Computed values

According to rev-vdW-DF2, trigonal TiSnS3Se (P3m1) has an enthalpy of formation of -0.7 eV atom⁻¹.
According to DFT-PBEsol, rhombohedral ScLaBiTiO6 (R3) has a density of states within about 0.2 eV of the Fermi energy of 0.308 states/eV per atom.